Calculated properties

Task: estimate the r2SCAN+SOC result for a neutral Ta vacancy (next to 7 Al, 5 Cu and 4 Ta) in Ta3WCu4Al4 [Cm] (36-atom cell, from the pure elements) (remark: doubtful: it includes the strain energy of another functional's geometry).
Answer: defect formation energy 3.4 eV

Task: estimate the r²SCAN result for a neutral arsenic vacancy (V_{As}) (next to 3 Ga and 1 In) in In5Ga2P5As2 [#8] (vs. pure elements, 42 atoms/cell).
Answer: defect formation energy 3.4 eV

Q: What does r2SCAN+D3(BJ)-ATM+SOC give for a neutral zinc vacancy (V_{Zn}) (next to 12 Zn) in HfAgZn14 [#38] (vs. pure elements, 32 atoms/cell) (remark: doubtful: it includes the strain energy of another functional's geometry)?
A: The defect formation energy is 0.7 eV.

Task: estimate the r²SCAN result for a neutral indium interstitial (In_{i}) in In3PSb2 [#164] (vs. pure elements, 24 atoms/cell).
Answer: defect formation energy 1.2 eV

Q: What does HSE give for neutral antisite tellurium on the yttrium sublattice (Te_{Y}) (next to 3 Ge and 3 Te) in Y8GaGe3Te4 [#166] (vs. pure elements, 32 atoms/cell) (remark: doubtful: it includes the strain energy of another functional's geometry)?
A: The defect formation energy is 2.8 eV.

Q: What does HSE give for a neutral Sb vacancy (site 1 of 3) in In4AsSb3 [Pm] (32-atom cell, from the pure elements) (remark: doubtful: it includes the strain energy of another functional's geometry)?
A: The defect formation energy is 2.8 eV.

Q: What does HSE give for neutral antisite zinc on the titanium sublattice (Zn_{Ti}) (site 2 of 4) in Ti9ZnIn2 [#123] (vs. pure elements, 24 atoms/cell) (remark: doubtful: it includes the strain energy of another functional's geometry)?
A: The defect formation energy is 0.1 eV.

Q: What does r2SCAN+rVV10 give for a neutral arsenic vacancy (V_{As}) in BaTiNiAs2 [#119] (vs. pure elements, 25 atoms/cell)?
A: The defect formation energy is 3.8 eV.

Task: estimate the mBEEF result for a neutral Ca-on-Y antisite in SrCa2YSe4 [P2/m] (32-atom cell, from the pure elements) (remark: doubtful: it includes the strain energy of another functional's geometry).
Answer: defect formation energy -0.9 eV

Task: estimate the HSE result for a neutral selenium interstitial (Se_{i}) in Y6GeP2Se3 [#2] (vs. pure elements, 36 atoms/cell) (remark: doubtful: it includes the strain energy of another functional's geometry).
Answer: defect formation energy 2.3 eV

Task: estimate the DFT-LDA result for a neutral H interstitial in YCu6Ge2 [P4/mmm] (36-atom cell, from the pure elements) (remark: doubtful: it includes the strain energy of another functional's geometry).
Answer: defect formation energy -0.3 eV

Q: What does BEEF-vdW give for neutral antisite germanium on the tin sublattice (Ge_{Sn}) in SnGe10Si [#156] (vs. pure elements, 48 atoms/cell) (remark: doubtful: it includes the strain energy of another functional's geometry)?
A: The defect formation energy is -0.5 eV.

Task: estimate the PET-MAD-S 1.6 (machine-learned potential) result for a neutral S vacancy (4-fold site) in CuSbS2 [P-1] (32-atom cell, from the pure elements).
Answer: defect formation energy 1.3 eV

Q: What does optB88-vdW give for a neutral In vacancy in InNiSb [F-43m] (24-atom cell, from the pure elements) (remark: doubtful: it includes the strain energy of another functional's geometry)?
A: The defect formation energy is 0.4 eV.

Task: estimate the DFT-LDA result for a neutral aluminum vacancy (V_{Al}) in AlB2P3 [#25] (vs. pure elements, 48 atoms/cell) (remark: doubtful: it includes the strain energy of another functional's geometry).
Answer: defect formation energy 2.3 eV

Q: What does HSE give for a neutral bromine interstitial (Br_{i}) in Rb4AuBr3 [#65] (vs. pure elements, 32 atoms/cell) (remark: doubtful: it includes the strain energy of another functional's geometry)?
A: The defect formation energy is -1.3 eV.